Q: What does r²SCAN+rVV10 give for Ir(111) on ThO2(110) (fluorite structure)?
A: The interfacial spacing d is 2.46 Å.

Task: estimate the r²SCAN+rVV10 with HSE06 band edges result for the HfSiO$_4$(110) (I4$_1$/amd)/MgF$_2$(100) (P4$_2$/mnm) interface, coincidence cell 2.
Answer: hole barrier from HfSiO$_4$ into MgF$_2$ 2.63 eV and electron barrier from MgF$_2$ into HfSiO$_4$ 0.284 eV